Simulation summary

crystal & system & functional & remark & Arrhenius activation energy for desorption of the gaseous product at 250 °C [eV] & lg(k_des/s⁻¹) for gaseous product desorption, T = 250 °C \\
\hline
methylated a-SiO₂ representing SiOCH, with surface densities of 2.8 nm⁻² for Si-CH₃ and 1.4 nm⁻² for OH & reaction O-H* + SiMe2Cl2 → O-SiMe2Cl* + HCl (SiMe2Cl2 = dichlorodimethylsilane), at a gas pressure of 10 Pa, in a 1.45 nm² simulation cell & transition-state theory on optB88-vdW//r2SCAN+rVV10 & not checked against measurements; one patch of a glass that a learned potential made; the slab may have a lower form & 0.29 & 11.8 \\